Within r2SCAN, InGa3N4 (P3m1, trigonal) (at a temperature of 600 K) is found to have a frequency below which heat is carried (50%) of 110 cm-1 and a frequency below which heat is carried (90%) of 201 cm-1. Mn3Pd5 (Cmmm, orthorhombic) (at a temperature of 600 K) was studied in r2SCAN (remark: metallic, and in good metals electrons carry most of the heat; by PBEsol, their part is 81 W/(m K) at 300 K; the lattice part leaves out scattering by electrons, so may be too high), where its lattice thermal conductivity (a) equals 2.7 W/(m K), its lattice thermal conductivity (b) equals 2.7 W/(m K) and its lattice thermal conductivity (c) equals 2.5 W/(m K). CuGa2AsTe2 (I-4m2, tetragonal) was studied in r2SCAN+rVV10, where its mean linear thermal expansion (1000 K) equals 8.6 ppm/K and its mean linear thermal expansion (1300 K) equals 8.6 ppm/K. Within r2SCAN with spin–orbit coupling, ScSi4B18C (C2/m, monoclinic) (remark: The undoped crystal's own electrons and holes change the coefficient by 10 μV/K or more up to 10¹⁸ per cm³ at 900 K, and the second set's often at heavier doping and lower temperature too. Those values hang on the gap, and on giving electrons and holes the same relaxation time. r2SCAN usually makes a gap too narrow) is found to have a undoped Seebeck coefficient (600 K) of 180 μV/K and a undoped Seebeck coefficient (900 K) of 142 μV/K. Yb2O2(CN2) (P-3m1) (at 600 K) was studied in r2SCAN, where its frequency below which heat is carried (50%) equals 74 cm-1 and its frequency below which heat is carried (90%) equals 166 cm-1. Electrons in CaCu2S2 (P-3m1) was studied in r2SCAN with spin–orbit coupling, where its highest power factor over relaxation time (300 K) equals 14 ×10¹⁰ W/(m K² s), its highest power factor over relaxation time (600 K) equals 49 ×10¹⁰ W/(m K² s) and its highest power factor over relaxation time (900 K) equals 81 ×10¹⁰ W/(m K² s). Within r2SCAN+rVV10, Hg4TeSeS2 (I-42m, tetragonal) (remark: has imaginary modes) is found to have a most imaginary phonon frequency of -10 cm-1. Electron transport in lithium dihydrogen arsenate (LiH2AsO4) (Pna21, orthorhombic) was studied in HSE06 with spin–orbit coupling, where its Seebeck coefficient at 900 K (doping 1e+18 per cm³) equals -565 μV/K, its Seebeck coefficient at 900 K (doping 1e+19 per cm³) equals -368 μV/K and its Seebeck coefficient at 900 K (doping 1e+20 per cm³) equals -182 μV/K. Within r2SCAN, Sr2MgZrS5 (Cmc21) is found to have an elastic constant (C11) of 110 GPa, an elastic constant (C12) of 22.1 GPa, an elastic constant (C13) of 23.5 GPa, an elastic constant (C22) of 65.0 GPa, an elastic constant (C23) of 26.1 GPa and an elastic constant (C33) of 46.7 GPa. BT2 (BaTi2O5) (Pnma, orthorhombic) (at a temperature of 300 K) was studied in r2SCAN, where its lattice thermal conductivity equals 3.9 W/(m K), its isotopically pure lattice thermal conductivity equals 3.9 W/(m K), its lattice thermal conductivity in 100 nm grains equals 2.9 W/(m K), its lattice thermal diffusivity equals 1.7 mm²/s, its isochoric heat capacity equals 2.30 MJ/(m³ K) and its heat capacity weighted anharmonic linewidth percent of frequency equals 2.5. When BaTi2O5 (C2) is measured, the thermal conductivity is 0.0302 W/(cm K) (328.3 K). Within r2SCAN+rVV10 and r2SCAN, NaBaP (P-62m, hexagonal) is found to have an elastic constant (C11) of 62.9 GPa, an elastic constant (C12) of 20.9 GPa, an elastic constant (C13) of 22.8 GPa, an elastic constant (C33) of 78.7 GPa and an elastic constant (C44) of 29.3 GPa. Within r2SCAN+U, BaMn2(P2O7)2 (P-1, triclinic) is found to have a rms displacement along one axis at 298 K (Ba) of 0.107 Å, a rms displacement along one axis at 298 K (Mn) of 0.073 Å, a rms displacement along one axis at 298 K (P) of 0.073 Å and a rms displacement along one axis at 298 K (O) of 0.095 Å. Electron transport in YMoN3 (P21/m, monoclinic) was studied in r2SCAN with spin–orbit coupling, where its Seebeck coefficient at 900 K (doping 1e+18 per cm³) equals -655 μV/K, its Seebeck coefficient at 900 K (doping 1e+19 per cm³) equals -458 μV/K, its Seebeck coefficient at 900 K (doping 1e+20 per cm³) equals -266 μV/K and its Seebeck coefficient at 900 K (doping 1e+21 per cm³) equals -112 μV/K. Within r2SCAN+rVV10, Ba2AlSbSe5 (Cmc21, orthorhombic) is found to have a mean phonon frequency (Ba) of 86 cm-1, a mean phonon frequency (Al) of 292 cm-1, a mean phonon frequency (Sb) of 100 cm-1 and a mean phonon frequency (Se) of 124 cm-1. Within r2SCAN, Cu2GaF6 (Pnnm, orthorhombic) is found to have a rms displacement along one axis at 0 K (Cu) of 0.049 Å, a rms displacement along one axis at 0 K (Ga) of 0.041 Å and a rms displacement along one axis at 0 K (F) of 0.067 Å. GeSiON2 (P21) (at 600 K) was studied in r2SCAN, where its lattice thermal conductivity (a) equals 18 W/(m K), its lattice thermal conductivity (b) equals 23 W/(m K) and its lattice thermal conductivity (c) equals 17 W/(m K).